{"compound": "RuZr₅", "space_group": "C2/m", "method": "r2SCAN+SOC", "remark": "doubtful: it includes the strain energy of another functional's geometry", "heat of formation [eV/atom]": -0.21}
{"compound": "CuSr₂Si(11-20) surface", "space_group": "R3m", "system": "6.2 Å thin film", "method": "PBEsol", "WF [eV]": 2.89}
{"compound": "AlAg₂", "space_group": "P2/m", "method": "PBEsol", "D(E) averaged from about 0.4 eV below to about 0.4 eV above E_F [states/eV per atom]": 0.268}
{"compound": "Hf₂CSi", "space_group": "P6₃/mmc", "system": "neutral Hf self-interstitial (Hfᵢ), relative to the pure elements, supercell of 32 atoms", "method": "HSE06", "remark": "doubtful: it includes the strain energy of another functional's geometry", "formation energy E_f [eV]": 2.50}
{"compound": "MgZnPb6S6Se2", "space_group": "Imm2", "method": "r2SCAN", "effective mass of electrons [m_e]": 0.29}
{"compound": "Al₂Y₆C(1 1 1) surface", "space_group": "Fm-3m", "system": "5.5 Å thin film", "method": "HISS", "D(E) averaged from about 0.2 eV below to about 0.2 eV above E_F [states/eV per atom]": 1.076}
{"compound": "ZrCa₂O₄(1 0 0) surface", "space_group": "Pbam", "system": "8.5 Å thin film", "method": "r2SCAN", "surface energy γ [J m⁻²]": 1.53}
{"compound": "Co₅BSi₂(1 0 1) surface", "space_group": "I4/mcm", "system": "9.6 Å thin film", "method": "PBEsol", "surface energy γ [J m⁻²]": 2.33}
{"compound": "Ni₂LaGeN", "space_group": "Cmcm", "method": "r2SCAN", "heat of formation [eV/atom]": -0.75}
{"compound": "wolframite-type VInO₄", "system": "substitutional Re impurity at the In site (Re_In), 1 in every 4 substituted", "method": "HSE06", "theoretical largest energy gap near the Fermi level [eV]": 1.163, "theoretical electronic gap between occupied and empty levels [eV]": 0.617, "total magnetic moment per cell [Bohr magnetons]": 4, "largest local magnetic moment (spin contribution) [Bohr magnetons]": 1.342}
{"compound": "CrSc₂SbO₈", "space_group": "Cmmm", "system": "substitutional Ca impurity at the Sc site (Ca_Sc), 1 in every 8 substituted", "method": "N12", "remark": "doubtful: it includes the strain energy of another functional's geometry", "ΔE_sub [eV]": 3.67}
{"compound": "CuPdAsO(1 0 0) surface", "space_group": "P4/nmm", "system": "7.8 Å thin film", "method": "PBEsol", "surface energy γ [J m⁻²]": 0.70}
{"compound": "Nb₃ZrC₃", "space_group": "R3m", "system": "neutral vacancy on the Nb sublattice (V_Nb) (site 3 of 3), 28-atom host supercell", "method": "PBEsol", "D(E) averaged from about 0.4 eV below to about 0.4 eV above E_F [states/eV per atom]": 0.516}
{"compound": "HfV2Mo3Si3", "space_group": "Amm2", "method": "MACE-MPA-0 (machine-learned potential)", "polycrystalline shear wave velocity [km/s]": 3.400, "Debye characteristic temperature from elastic data [K]": 459.2}
{"compound": "ZnCaBa(1 1 0) surface", "space_group": "P4/mmm", "system": "10.9 Å thin film", "method": "PET-OMAD-S (machine-learned potential)", "surface energy γ [J m⁻²]": 0.34}
{"compound": "SrH₂S₂", "space_group": "P-3m1", "system": "sheet, 1L nanosheet", "method": "rVV10", "theoretical bandgap energy [eV]": 3.73}
{"compound": "InPdPtY", "space_group": "F-43m", "method": "PET-MAD-S 1.6 (machine-learned potential)", "bulk elastic modulus [GPa]": 109}
{"compound": "MgK₂GeSe₄(0 0 1) surface", "space_group": "I-42m", "system": "10.0 Å thin film", "method": "WC", "ionization potential (IP) [eV]": 4.93}
{"compound": "Ni₅SiSe₂", "system": "neutral Ni-on-Se antisite (Ni_Se) in a sheet, relative to the pure elements, supercell of 32 atoms", "method": "r2SCAN+rVV10", "remark": "doubtful: the cells may be in different spin or electronic states, so their differences needn't come from the stated change", "formation energy E_f [eV]": 3.18}
{"compound": "ZnCd5Se3S3", "space_group": "Pm", "method": "Stillinger-Weber (force field)", "bulk elastic modulus [GPa]": 60}
{"compound": "ScSeCl", "space_group": "Pmmn", "system": "sheet, N = 2 layers", "method": "r2SCAN+D3(BJ)", "ionization potential (IP) [eV]": 6.35}
{"compound": "WNbS₃Te", "space_group": "Pmm2", "method": "HSE06", "D(E) averaged from about 0.4 eV below to about 0.4 eV above E_F [states/eV per atom]": 0.270}
{"compound": "CrNaK₂H₆", "space_group": "Fm-3m", "method": "PBEsol", "theoretical largest energy gap near the Fermi level [eV]": 2.014, "theoretical electronic gap between occupied and empty levels [eV]": 2.014}
{"compound": "PtPd₃Te₆", "space_group": "Cm", "method": "PET-OMat-S (machine-learned potential)", "excess enthalpy over a mechanical mixture of R-3m Pt₂Te₃ and R-3m Pd₂Te₃ [meV per atom]": 16.38}